First-principles data

MgHg2Zn3S6 (P3m1) (at 0.5 GPa) was studied in HSE06, where its calculated band gap equals 1.9 eV.
La2YRu3Si6 (C2/m) was studied in HSE06, where its calculated band gap equals 0.0 eV.
Within SOGGA, Ni2PtMn (P4/mmm) is found to have a calculated band gap of 0.0 eV.
AlVO4 (Cmcm) was studied in PBEsol+DMFT, where its calculated band gap equals 3.7 eV.
Ti2InS (R3m) was studied in AM05, where its calculated band gap equals 0.0 eV.
Within TASK, GdTlS2 (R-3m) is found to have a calculated band gap of 2.2 eV.
PtRh (I41/amd) was studied in r2SCAN, where its calculated band gap equals 0.0 eV.
Y2ZrO3 (I4/mmm) was studied in r2SCAN, where its calculated band gap equals 0.0 eV.
Within BLYP, Ca2SrBa3F6 (C2/m) is found to have a calculated band gap of 0.0 eV.
Within SOGGA, In2ZnSiN4 (I-42m) is found to have a calculated band gap of 0.9 eV.
half-Heusler NbIrGe (F-43m) (-3% uniaxial strain along [111]) was studied in TM (remark: doubtful: the cell isn't fully relaxed), where its calculated band gap equals 0.6 eV.
AlGa2HgBa (I-4m2) was studied in PBEsol, where its calculated band gap equals 0.0 eV.
Sc2S (I4/mmm) was studied in LDA, where its calculated band gap equals 0.0 eV.
Within DD-PBE0, PbHgBr2I2 (C2/m) is found to have a calculated band gap of 2.3 eV.
Cd4SSeTe2 (R3m) (3 GPa) was studied in HSE06, where its calculated band gap equals 0.0 eV.
TaNbPt2Pd8 (C2/m) was studied in HISS, where its calculated band gap equals 0.0 eV.
Ti2VCu (P42/mmc) was studied in HSE06, where its calculated band gap equals 0.0 eV.
moissanite-6H (SiC) (-1% biaxial strain parallel to (10-10)) was studied in LC-ωPBE, where its calculated band gap equals 7.8 eV. In experiments on unstrained SiC (6H, P63mc), the band gap is 3.0 eV (300 K).
Within HSE06, Mg3BeTe4 (Cm) (uniaxial strain ∥ [010]: -1.5%) is found to have a calculated band gap of 3.1 eV.
Within RS-DDH, GeF4 (I-43m) is found to have a calculated band gap of 12.1 eV.
Within SCAN, Sc2GaAlN4 (I-4) is found to have a calculated band gap of 3.2 eV.
Within r2SCAN+SOC, Ir6MoZr (P4/mmm) is found to have a calculated band gap of 0.0 eV.
RuPt (R-3m) (fixed PtCu cell) was studied in PBEsol, where its calculated band gap equals 0.0 eV.
Within rSCAN, GaAuYLi (F-43m) is found to have a calculated band gap of 0.0 eV.